Calculated properties

compound; space group; method; N(E) within ~0.2 eV of EF [states/eV per atom]; average electron speed at the Fermi level [10⁵ m/s]
ordered NiAs0.5Sb0.5; P-6m2; DFT (r2SCAN); 0.459; 6.276